Crystal  Space group  Method  Result  experiment
Li(NH3)B3H8  No. 9  r2SCAN+rVV10  highest phonon frequency ω_max 3555 cm⁻¹; maximum longitudinal phonon frequency at the Gamma point 3555 cm⁻¹; average phonon frequency 1162 cm⁻¹; θD (from mean phonon frequency) 2228 K; widest gap in the phonon density of states 867 cm⁻¹; zero-point energy correction 216.0 meV/atom  -
YInSe2  R3m  r2SCAN+rVV10  highest phonon frequency ω_max 233 cm⁻¹; maximum longitudinal phonon frequency at the Gamma point 232 cm⁻¹; average phonon frequency 109 cm⁻¹; θD (from mean phonon frequency) 209 K; widest gap in the phonon density of states 0 cm⁻¹; zero-point energy correction 20.3 meV/atom  -
NH3  P213  r2SCAN+rVV10  highest phonon frequency ω_max 3520 cm⁻¹; maximum longitudinal phonon frequency at the Gamma point 3520 cm⁻¹; average phonon frequency 1382 cm⁻¹; θD (from mean phonon frequency) 2651 K; widest gap in the phonon density of states 1643 cm⁻¹; zero-point energy correction 257.0 meV/atom  Debye temperature = 241 K (solid, solid 15NH3, whole-molecule vibrations, nuclear resonance photon scattering)
InAlS3  No. 36  r2SCAN+rVV10  highest phonon frequency ω_max 524 cm⁻¹; maximum longitudinal phonon frequency at the Gamma point 524 cm⁻¹; average phonon frequency 238 cm⁻¹; θD (from mean phonon frequency) 457 K; widest gap in the phonon density of states 28 cm⁻¹; zero-point energy correction 44.3 meV/atom  -
DyMoB4  No. 55  r2SCAN  highest phonon frequency ω_max 886 cm⁻¹; average phonon frequency 471 cm⁻¹; θD (from mean phonon frequency) 904 K; widest gap in the phonon density of states 59 cm⁻¹; zero-point energy correction 87.6 meV/atom; constant-volume specific heat capacity at 298 K 0.323 kJ/(kg K)  -
Ba2OS  No. 31  r2SCAN+rVV10  highest phonon frequency ω_max 356 cm⁻¹; maximum longitudinal phonon frequency at the Gamma point 356 cm⁻¹; average phonon frequency 153 cm⁻¹; θD (from mean phonon frequency) 293 K; widest gap in the phonon density of states 11 cm⁻¹; zero-point energy correction 28.4 meV/atom  -
Na2Al2TeS3  C2  r2SCAN+rVV10  highest phonon frequency ω_max 508 cm⁻¹; maximum longitudinal phonon frequency at the Gamma point 508 cm⁻¹; average phonon frequency 218 cm⁻¹; θD (from mean phonon frequency) 417 K; widest gap in the phonon density of states 37 cm⁻¹; zero-point energy correction 40.5 meV/atom  -
Ba2CuGaS4  P21/m  r2SCAN  highest phonon frequency ω_max 383 cm⁻¹; maximum longitudinal phonon frequency at the Gamma point 383 cm⁻¹; average phonon frequency 163 cm⁻¹; θD (from mean phonon frequency) 313 K; widest gap in the phonon density of states 22 cm⁻¹; zero-point energy correction 30.3 meV/atom  -
Mg14NiMnO16  No. 123  r2SCAN+U  highest phonon frequency ω_max 696 cm⁻¹; maximum longitudinal phonon frequency at the Gamma point 684 cm⁻¹; average phonon frequency 386 cm⁻¹; θD (from mean phonon frequency) 740 K; widest gap in the phonon density of states 0 cm⁻¹; zero-point energy correction 71.8 meV/atom  -
HfP2S6  Fdd2  r2SCAN+rVV10  highest phonon frequency ω_max 620 cm⁻¹; average phonon frequency 271 cm⁻¹; θD (from mean phonon frequency) 520 K; widest gap in the phonon density of states 102 cm⁻¹; zero-point energy correction 50.4 meV/atom; constant-volume specific heat capacity at 298 K 0.435 kJ/(kg K)  -
MgZnTe2  No. 33  r2SCAN+rVV10  highest phonon frequency ω_max 278 cm⁻¹; maximum longitudinal phonon frequency at the Gamma point 278 cm⁻¹; average phonon frequency 143 cm⁻¹; θD (from mean phonon frequency) 275 K; widest gap in the phonon density of states 54 cm⁻¹; zero-point energy correction 26.7 meV/atom  -
BiMg2O2(PO4)  No. 62  r2SCAN  highest phonon frequency ω_max 1149 cm⁻¹; average phonon frequency 430 cm⁻¹; θD (from mean phonon frequency) 825 K; widest gap in the phonon density of states 290 cm⁻¹; zero-point energy correction 79.9 meV/atom; constant-volume specific heat capacity at 298 K 0.456 kJ/(kg K)  -